Calculated properties

Formula  System  Method  Remark  Log10 of the uptake rate on bare Si over that on Si3N4 (400 °C)  Log10 of the uptake rate on bare Si over that on Si3N4 (500 °C)  Log10 of the uptake rate on bare Si over that on Si3N4 (600 °C)
bare Si(100), with buckled dimers (p(2×2)) versus amorphous Si3N4 with 4.3 NH2 and 4.3 NH per nm²  initial uptake of SiCl4 with no inhibitor, precursor supplied at 10 Pa  transition-state theory on r2SCAN+rVV10 (no better than guessing on published processes)  this method missed its lab check on sticking probabilities; first steps on ideal surfaces, not a film's selectivity; one patch of a glass that a learned potential made; the slab has a lower form; this approach missed its lab check on selectivity; uptake on bare Si may be too low  -1.8  -1.4  -1.2